Simulation summary

When Si on N's site next to interstitial H in beta-Si3N4 (P63/m) (charge +1, spin 1/2, on the N site with 3 Si at a mean 1.74 Å, about Cs symmetry, nucleus: N with 3 Si at 1.68 to 1.73 Å, 3.12 Å from the atom with the most spin) is calculated with r2SCAN on HSE06 geometries (remark: this charge is never the stable one; in a test radical the isotropic part was over 25% off the all-electron value), the isotropic ¹⁴N hyperfine coupling a is 16.4 MHz and the axial ¹⁴N hyperfine coupling b (A∥ = a + 2b) is 2.23 MHz.